ScIn2GaO6 (space group R3) | WC | CBM effective mass 0.26 m_e
GeSi3O8 (space group C2) | WC | CBM effective mass 0.64 m_e